We ran HSE06 (relaxed in HSE06) on N on O's site in amorphous InGaZnO4 of low density (4.75 g/cm³) (at an O site originally bonded to Ga at 1.88 Å, Zn at 2.01 Å, In at 2.26 Å, In at 2.45 Å) (remark: a learned potential made the glass; not checked against measurements, and a related check on crystals missed; one site in one model) and found that its effective Hubbard correlation energy U of the defect is -0.71 eV.
We ran PBE0-D3(BJ)//ωB97X-D3(BJ) on gaseous RuF2(NH2) (name: amidodifluororuthenium) (remark: a ground state's spin is unsure) and found that its Eel(quartet) − Eel(doublet) is -0.02 eV.
We ran r2SCAN+rVV10//rev-vdW-DF2 on splitting of CH₃CH* into CH₃* + CH* on the mixed nickel/silicon-terminated NiSi(111) surface (remark: the same calculation in rev-vdW-DF2 missed its lab check) and found that its activation energy from the adsorbed reactant is 2.00 eV.
We ran CCSD(T)//ωB97X-D3(BJ) on the loss of H⁻ from WHF₅ on gas-phase electron attachment to leave neutral WF₅ (remark: not checked against measurements) and found that its thermochemical reaction threshold ΔE(0 K) is 1.27 eV.
When an isolated pair of neutral Si and Co atoms (lowest electronic state found, relative to the separate atoms) is calculated with scalar-relativistic r2SCAN (remark: not checked against measurements; r2SCAN's free Co atom has a configuration that isn't the lowest in CCSD(T)), the interaction energy at a separation of 1.4 Å is 5.882 eV, the interaction energy at a separation of 1.5 Å is 2.504 eV, the interaction energy at a separation of 1.6 Å is 0.142 eV, the interaction energy at a separation of 1.8 Å is -2.241 eV and the interaction energy at a separation of 2 Å is -2.981 eV.
We ran PBEsol + Landauer transport on C substituting for Si at the (113) twin boundary in C54 TiSi2 (1.4 solute atoms per nm², with a the shortest axis and c the longest) (remark: the same calculation in r2SCAN missed its lab check on pure metals' clean boundaries; may not be converged) and found that its ΔRA relative to the clean boundary is -0.030 fΩ m², its specific resistance is 1.63 fΩ m², its mean reflection coefficient for electrons is 49.5 % and its specific Landauer conductance (per unit area) is 0.3035 ×10¹⁵ S/m².
When the gas-phase reaction ReI5 → ReI4 + I is calculated with a collision-limit estimate on ωB97M(2)//PBE0-D3(BJ) (remark: not checked against measurements; a ground state's spin is unsure), the log10 of the upper limit to the high-pressure-limit rate constant (s⁻¹) at 200 °C is 1.2, the log10 of the upper limit to the high-pressure-limit rate constant (s⁻¹) at 300 °C is 4.0 and the log10 of the upper limit to the high-pressure-limit rate constant (s⁻¹) at 400 °C is 5.9.
We ran ωB97X-D3(BJ) on the vapor-phase ligand metathesis of RhF₆ with AlCl₃ giving RhClF₅ and AlCl₂F and found that its transition-state entropy at 298 K and 1 bar (relative to the separated reactants, quartet path, step 1 of 2) is -132.0 J/(mol K) and its zero-point contribution to the transition-state enthalpy (relative to the separated reactants, quartet path, step 1 of 2) is -1.4 kJ/mol.